DFT results

- ruthenium (Fm-3m), P_Ru at the (111) intrinsic stacking fault, ΔE = E(site) − E(bulk site): PBEsol on rescaled r2SCAN geometries (VASP) (remark: not checked against measurements; the reference site may not be converged) site energy (1.1 Å from the fault's middle, in hexagonal stacking) 0.323 eV, site energy (3.2 Å from the fault's middle, in cubic stacking) 0.145 eV, site energy (5.4 Å from the fault's middle, in cubic stacking) -0.021 eV
- Al (Fm-3m), Y on Al's site at the coherent twin boundary on (111), relative to its site in the bulk: RPBE on rescaled r2SCAN geometries (VASP) (remark: not checked against measurements; the reference site may not be converged) site energy (0.0 Å from the fault's middle, in hexagonal stacking) -0.070 eV, site energy (2.3 Å from the fault's middle, in cubic stacking) -0.093 eV
- gold (Fm-3m), Te substituting for Au at an intrinsic stacking fault (ISF) on (111), vs. its position in the bulk host: PBEsol on rescaled r2SCAN geometries (VASP) (remark: not checked against measurements) site energy (1.2 Å from the fault's middle, in hexagonal stacking) -0.147 eV, site energy (3.6 Å from the fault's middle, in cubic stacking) -0.072 eV
- gallium arsenide (F-43m), As_Ga at the (111) intrinsic stacking fault, 0 charge state, referenced to the corresponding site in the bulk: PBEsol on rescaled r2SCAN geometries (VASP) (remark: not checked against measurements) site energy (0.4 Å from the fault's middle towards the cation face, in hexagonal stacking) -0.177 eV, site energy (2.9 Å from the fault's middle towards the anion face, in hexagonal stacking) -0.042 eV